With PBE, we obtain for the ditantalum pentoxide (010) surface (space group Pmmn) (19.5 Å film) an ionisation energy of 5.32 eV.

Calculations on the PdTeSe (11-20) surface (space group P3m1) (3.9 Å film) with PBE yield an ionisation energy of 4.47 eV.

Calculations on a neutral vacancy on the Al sublattice (site 3 of 3) in ordered Al0.75In0.25Sb0.5As0.5 (space group Pmm2) (32-atom cell) with PBEsol yield a mean outward relaxation of the nearest neighbours around the defect of -0.309 Å and a largest atomic shift in the host crystal of 0.511 Å.

With PBE, we obtain for a neutral vacancy on the N sublattice (site 2 of 3) in Nb8CN7 (space group P-3m1) (32-atom cell) an average DOS within approximately ±0.4 eV of the Fermi level of 0.353 states/eV per atom.

With r2SCAN, we obtain for a neutral Ga vacancy (site 5 of 5) in Ga5Al3N8 (space group P3m1) (48-atom cell) a mean outward relaxation of the nearest neighbours around the defect of 0.194 Å and a largest atomic shift in the host crystal of 0.199 Å.

With PET-OMAD-S (machine-learned potential), we obtain for HfWO4 (space group P2_1) a lowest zone-center optical phonon frequency (negative if imaginary) of 108.4 1/cm.

Calculations on the ordered GaAs0.6Sb0.4 (010) surface (space group Cm) (4.2 Å film) with PBE+D3(BJ) yield an electron affinity of 3.61 eV.

Calculations on ordered TaAs0.5P0.5 (space group Imm2) with optB86b-vdW (remark: doubtful: it includes the strain energy of another functional's geometry) yield a formation energy per atom of -0.74 eV atom⁻¹.

Calculations on As substituting for N (site 4 of 4) in Hf4ZrCN4 (space group R3m) (6.25% As) with PBE yield an a-axis length of 3.269 Å, a cell parameter along the c axis of 40.00 Å, an average nearest-neighbor distance at the 6-coordinate dopant site of 2.497 Å and a change in cell volume per atom of 3.314 %.

With LDA, we obtain for the (100) surface of PtCu (space group C2/m) (14.6 Å film) a workfunction of 4.94 eV.

Calculations on ordered Ga0.5Al0.5 (space group Aem2) with PBE (remark: doubtful) yield an avg. Fermi velocity v_F of 6.964 10⁵ m/s.

With MACE-MPA-0 (machine-learned potential), we obtain for substitutional Cl on the Se site in ordered Cd0.25Zn0.75S0.75Se0.25 (space group Cm) (under +1.6% of biaxial strain in the (001) plane (on the ordered crystal's own axes), 1 in 4) an energy of substitution of 0.09 eV.

With PBE, we obtain for a slab model of the (111) surface of dimagnesium stannide (about 12 Å thick) an a-axis length of 4.810 Å, an average nearest-neighbour interatomic distance of 2.890 Å and a z_max − z_min of the atomic positions of 9.264 Å.

With HSE06@PBE, we obtain for the ordered Ge0.5Si0.5O2 (010) surface (space group P2_1/c) (6.6 Å film) an electron affinity of 5.22 eV.

Calculations on lautite (CuAsS) with PBEsol yield an average DOS within approximately ±0.4 eV of the Fermi level of 0.106 states/eV per atom.

With PBE, we obtain for a neutral Hg self-interstitial in Ba2Pd7Hg3O14 (space group C2/m) (26-atom cell) a largest atomic shift in the host crystal of 0.192 Å.